Calculated properties

A surface Ir atom (bonded to 9 Ir, and to F of the adsorbate; 1.2 Å below the adsorbate-free surface's top heavy atom; one of 2 alike) beside intact adsorbed WF6 on p(2×2)-O/Ir(111) (0.25 ML, fcc hollow) (adsorbed at an areal density of 0.98/nm²) was studied in PBEsol ΔSCF on r2SCAN+rVV10 geometries (remark: its lab check passed, but had no case like this; partly dissociated, with a bond stretched by over 18%; a bond of the surface opens), where its iridium 4f7/2 electron binding energy below the Fermi level after calibration against a single experimental peak equals 60.64 eV and its Ir 4f7/2 BE shift from the substrate signal equals -0.16 eV.